DFT results

| Formula | Case | Theory | Remark | Defect transition level (+1/0) above E$_V$ of ZnO [eV] | E$_{CBM}$(ZnO) − ε(+1/0) [eV] | +1/0 trap level above the valence band edge of amorphous Al$_2$O$_3$ [eV] | E$_C$ − E$_t$ (+1/0, a-Al$_2$O$_3$) [eV] |
|---|---|---|---|---|---|---|---|
| O vacancy near the a-Al$_2$O$_3$/ZnO(11-20) interface | at a depth of 2.3 Å in amorphous Al$_2$O$_3$ from interface 2, 3-fold coordinated by Al | HSE06 | one site in one model; one charge is only metastable; not converged with the cell's size; this method missed its lab check | 2.65 | -0.13 | 3.11 | 2.33 |